Simulation summary

With r2SCAN+D4, we obtain for Cu3AgBr4 (P-43m, cubic) a Δn (ne − no) of 0.000.
Calculations on Li4Zn4AsP3 (P-43m) with PBE yield a Δn (ne − no) of 0.000.
With PBEsol, we obtain for half-Heusler LiMgAs a Δn (ne − no) of 0.000.
Calculations on CsRbAgInCl6 (F-43m, cubic) with PBE yield a Δn (ne − no) of 0.000.
With PBEsol, we obtain for elpasolite cesium silver indium chloride a Δn (ne − no) of 0.000.
Calculations on Al6GaBP8 (F-43m, cubic) with PBEsol yield a Δn (ne − no) of 0.000.
With PBEsol, we obtain for ordered CdSe0.75S0.25 (P-43m, cubic) a Δn (ne − no) of 0.000.